1. thermal ALD of Ni2Al3 on Al-terminated Ni2Al3(10-11) from Ni(dmap)2, then AlI3, then H2, doses: 10 Pa for 2 s then 100 Pa for 10 s then 100 Pa for 10 s, with 5 s purges, dmap: 1-dimethylamino-2-propoxide: a mean-field microkinetic model on r2SCAN+rVV10//rev-vdW-DF2 (worse than guessing on published processes) (remark: this model missed its lab check; growth from the precursor alone may be false; the precursor already loosens a ligand as it lands; the model has no sink for the precursor's carbon, so any that stays limits growth; saturation is unsure, as dense layers rebuild the surface; self-limited growth, off the film's composition, with solid Al2O3 favoured; not yet steady) net Al GPC at 300 °C 0.00 atoms/nm², net Ni GPC at 300 °C 1.3 atoms/nm², net Al GPC at 400 °C 0.012 atoms/nm², net Ni GPC at 400 °C 0.16 atoms/nm²
2. monoclinic hafnia, complex formed by a missing O atom and a Zr substitutional on Hf, charge +1, spin 1/2, on the O site with 3 Hf at a mean 2.08 Å, about C1 symmetry, nucleus: O with 4 Hf at 2.11 to 2.31 Å, 4.39 Å from the atom with the most spin: DD-PBE0 on HSE06 geometries isotropic ¹⁷O HFCC -12.1 MHz, electron–nuclear dipolar coupling constant T for ¹⁷O (A∥ = A_iso + 2T) -4.19 MHz, eQV_zz/h at the ¹⁷O nucleus -0.75 MHz, net spin within the atom's Voronoi cell 0.065 electrons
3. amorphous ternary oxide containing indium and zinc in a mole ratio of 1 to 2, In atom (bonded to 5 O; 3.37 Å from the defect) at interstitial H (charge +1; as a hydroxyl; nearest metals Zn at 2.3 Å, Zn at 2.4 Å, Zn at 2.6 Å, Zn at 2.6 Å and Zn at 2.6 Å): HSE06 on r2SCAN geometries (remark: such values missed their lab check, which had only other elements; a learned potential made the glass; the sign means little, as η is near 1) ¹¹⁵In quadrupole coupling C_Q (eQV_zz/h) -304 MHz
4. CH₃CH₂I* dissociation to CH₂CH₂I* + H* on C₂H₅/Ru(0001) with 4.9 C₂H₅ species/nm², simulation cell of 1.02 nm² in the surface plane: RPBE//rev-vdW-DF2 (remark: an adsorbed state may be short-lived; the layer has a lower arrangement that the search missed; the barrier may be too high, as the path starts above the reactants' lowest state; the search may have missed a lower arrangement of the layer) reverse barrier referenced to the products adsorbed separately 0.48 eV
5. bulk solid phase of CuBr [F-43m], etch reaction CuBr(s) + Hhfac(g) → Cu(hfac)(g) + HBr(g): ωB97M-V//r2SCAN+rVV10 (remark: only r2SCAN+rVV10 has a lab check's verdict) net reaction energy per atom removed 2.65 eV
6. Al(CH₃CH(CH₂)CH₃)Cl₂/NiAl(100) (Al-terminated): optB88-vdW//rev-vdW-DF2 (remark: the same calculation in rev-vdW-DF2 missed its lab check) adsorption energy (negative values indicate binding) -2.82 eV, E_form using solid Al and CH₄, HCl and H₂ gases as references -2.69 eV
7. amorphous ternary oxide containing indium and zinc in a mole ratio of 5 to 1, In atom (neighbours O at 2.12, 2.18, 2.19, 2.26, 2.31 and 2.46 Å; nearest metal In at 3.40 Å; 4.68 Å from the defect) at an O vacancy with one H 2.6 Å away (charge 0; as H on metal; the missing O was bonded to 3 In; the metals nearest to the vacant site are In at 2.0 Å, In at 2.1 Å, In at 2.3 Å, Zn at 3.3 Å and Zn at 3.3 Å): r²SCAN (remark: not checked against measurements; a learned potential made the glass; it may ionize in a larger cell; this method's Ga and In couplings were 30 to 70% too small in two measured radicals; the isotropic part lacks core polarization; this form is never the stable one in HSE06) ¹¹⁵In Fermi contact hyperfine coupling 101 MHz, smallest-magnitude principal value of the ¹¹⁵In hyperfine tensor 99.0 MHz, ¹¹⁵In HFCC (intermediate-magnitude principal component) 99.0 MHz, ¹¹⁵In HFCC (largest-magnitude principal component) 103 MHz
8. substitutional Ga at the Si site 0.7 Å below the Si/Ti-terminated TiSi(210) surface, cell axes ordered b < c < a: BEEF-vdW on rescaled rev-vdW-DF2 geometries (remark: the same calculation in rev-vdW-DF2 missed its lab check on pure metals) substitutional incorporation energy (Ga source: gaseous GaH₃ minus 3/2 H₂, Si sink: crystalline Si) -0.70 eV, segregation energy relative to the equivalent site 5.0 Å below the surface (negative if this site is favored) -0.06 eV
9. cubic boron nitride, complex formed by an O substitutional on N and a C substitutional on N, charge +1, spin 1/2, about C1 symmetry, nucleus: B with 3 N at 1.56 to 1.59 Å and 1 C at 1.57 Å, 1.57 Å from the atom with the most spin: DD-PBE0 on HSE06 geometries ¹¹B Fermi contact term A_iso -10.7 MHz, axial part b of the boron-11 hyperfine tensor (where A∥ = a + 2b) 2.13 MHz, nuclear quadrupole coupling constant of ¹¹B -1.16 MHz, net spin within the atom's Voronoi cell 0.004 electrons
10. α-gallium nitride, complex formed by F in an interstitial position and a Sn substitutional on Ga, charge +1, spin 1/2, about C1 symmetry, nucleus: Ga with 4 N at 1.89 to 1.95 Å, 1.89 Å from the atom with the most spin: r2SCAN on HSE06 geometries ⁶⁹Ga quadrupole coupling constant 18.3 MHz, net spin within the atom's Voronoi cell -0.005 electrons
11. monoclinic ZrO2 [P21/c], F on O's site next to Nb on Zr's site, charge 0, spin 1, on the O site with 3 Zr at a mean 2.09 Å, about C1 symmetry, nucleus: Zr with 7 O at 2.06 to 2.27 Å, 3.38 Å from the atom with the most spin: PBEsol on HSE06 geometries (remark: not checked against measurements) e²qQ/h (⁹¹Zr) -23.0 MHz
12. Si₂Cl₆ on Co/Si-terminated CoSi(100) in the presence of preadsorbed CH₂CHCH₂ (2.6 × 10¹⁴ cm⁻²), simulation cell of 1.17 nm² in the surface plane: rev-vdW-DF2 (remark: this method missed its lab check on clean surfaces; it may split as it lands; an adsorbed state may be short-lived) change in adsorption energy relative to the clean surface (positive = weaker binding) 0.22 eV
13. gas-phase addition Mo((CH3)3CN)2Cl2 + NH3 → Mo((CH3)3CNH)((CH3)3CN)(NH2)Cl2: transition-state theory with Eckart tunneling on r2SCAN-D4//ωB97X-D3(BJ) (remark: not checked against measurements; may be far slower at low pressure) log10 of the high-pressure-limit rate constant (cm³ molecule⁻¹ s⁻¹) at 100 °C -24.1, log10 of the high-pressure-limit rate constant (cm³ molecule⁻¹ s⁻¹) at 200 °C -22.1, log10 of the high-pressure-limit rate constant (cm³ molecule⁻¹ s⁻¹) at 300 °C -20.8, log10 of the high-pressure-limit rate constant (cm³ molecule⁻¹ s⁻¹) at 400 °C -19.7
14. elementary step Co(CO)₄* → Co(CO)₃* + CO* on CoAl(110) (Al/Co termination) precovered with 4.4 H per nm², simulation cell of 0.91 nm² in the surface plane: harmonic transition-state theory on rev-vdW-DF2 (remark: this method missed its lab check on clean surfaces' barriers; may be too fast, as any rise to the separated fragments isn't counted) common logarithm of the reaction probability per surface collision from the gas phase at 300 °C, layer blocking not included 0.0
15. RhCl(CO)₂ + Al → Rh(CO)₂ + AlCl reaction with all species adsorbed on Rh(100): harmonic transition-state theory on RPBE//rev-vdW-DF2 200 °C forward rate constant per site at unit coverages, log10(k/s⁻¹) 10.5, 300 °C forward rate constant per site at unit coverages, log10(k/s⁻¹) 10.9, 400 °C forward rate constant per site at unit coverages, log10(k/s⁻¹) 11.1, base-10 logarithm of the per-site reverse rate constant in s⁻¹ at 300 °C and unit coverages 1.6
16. amorphous indium gallium zinc oxide with an atomic ratio of In:Ga:Zn = 3:2:1, O atom (bonded to 3 In and 1 Ga at 1.96 to 2.24 Å), quenched sample no. 7, free of defects: r²SCAN (remark: such values missed their lab check; a learned potential made the glass) ¹⁷O quadrupolar coupling constant C_Q -1.16 MHz, quadrupolar asymmetry parameter η_Q 0.69
17. alpha-aluminum oxide [#167], complex formed by a missing Al atom and a Cl substitutional on O, lowest-energy structure taken separately for each charge: DD-r2SCAN (remark: not checked against measurements) Ω_rel for q = -1 with E_F at the valence-band maximum 9.8 Å³, relaxation volume ΔV_rel of the -1 charge state, Fermi energy at the conduction band edge 1.8 Å³
18. a free-standing (101) film of 6 cation layers cut from tetragonal (P42/nmc) ZrO2, indexed on a 3.6 × 3.6 × 5.2 Å cell, 1×2 cell, bare, doped with 1 Si for Zr per 91 Å² cell, dopants in the second cation layer: r2SCAN on r2SCAN+rVV10 geometries (remark: not checked against measurements) energy of solution of silicon from α-cristobalite, releasing monoclinic ZrO₂ 0.647 eV per Si, vacuum-level offset of the doped film minus that of the undoped film (dopant-side face relative to the opposite face) 0.08 eV
19. zinc-blende cadmium telluride [#216], complex formed by a Na substitutional on Cd and an In substitutional on Cd, charge 0, atom: Na with 4 Te at 2.94 to 2.98 Å, part of the defect: PBEsol ΔSCF on r2SCAN geometries (remark: such values missed their lab check, which had only other elements) Na 1s XPS chemical shift vs. Na on the Cd site (q = -1) 0.30 eV
20. Al₂O₃ on In₃GaZn₂O₈ (both amorphous), Zn atom (bonded to 4 O at 1.88 to 2.02 Å; 1.5 Å from the defect's centre; 2.3 Å into the amorphous In3GaZn2O8 from the interface) at an In vacancy with added H (charge -2; 2.3 Å into the amorphous In3GaZn2O8 from the interface) in a stack: HSE06 (remark: one small model of the interface; includes a wider rearrangement of the stack; atoms move off their sites) net charge on Zn from ground-state IAO population analysis 1.51 e
21. oxidation of the Si-Si bond in the SiH₃-SiH₃ cluster (a model for silicon) by H₂O₂ in aqueous medium, +1 explicit H2O, [etchant] = 1 M, one-step oxidation mechanism: r2SCAN-D4/SMD//B3LYP-D4 (remark: this method missed its lab check) ΔG of the reactant complex vs. separated reactants (25 °C) 27.4 kJ mol⁻¹, transition-state Gibbs free energy relative to separated reactants, formation of 2 Si-O bonds with Si-Si and O-O cleavage at 25 °C 113.5 kJ mol⁻¹, Gibbs free energy of the product complex relative to the separated reactants at 25 °C -467.0 kJ mol⁻¹
22. gaseous Nb(SH), name: (sulfanyl)niobium: G0W0@ωB97X-D3(BJ)//ωB97X-D3(BJ) (remark: not checked against measurements) ionisation energy of occupied level 7, counted from the highest, degenerate levels grouped 21.2 eV, ionisation energy of occupied level 8, counted from the highest, degenerate levels grouped 37.4 eV, ionisation energy of occupied level 9, counted from the highest, degenerate levels grouped 38.5 eV
23. cobalt disilicide (CoSi₂) [#225], F at a vacancy trap on the Si sublattice: RPBE on rescaled r2SCAN geometries (remark: not checked against measurements) log₁₀ c_v for 50% F trapping at 100 °C (c_v in vacancies per host atom) -14.5, log₁₀ c_v for 50% F trapping at 400 °C (c_v in vacancies per host atom) -7.8, log₁₀ c_v for 50% F trapping at 800 °C (c_v in vacancies per host atom) -4.7
24. the aqueous conversion of [Ca(C3H3O4)(H2O)6]⁺ (dodecahedral, singlet, ligand bound by 2 carboxyl O, protonated at carboxyl O) to [Ca(C3H3O4)(H2O)5]⁺ (pentagonal bipyramidal, singlet, ligand bound by 2 carboxyl O, protonated at carboxyl O), balanced by liquid water; ligand, in any protonation state: malonate: r2SCAN-D4/SMD//B3LYP-D4 with no outer waters (remark: not checked against measurements) standard Gibbs free energy change at 25 °C 13.4 kJ mol⁻¹